Simulation summary

Calculations on the (131) surface of V3C (Cmcm) with r²SCAN yield a surface energy of 3.05 J/m2.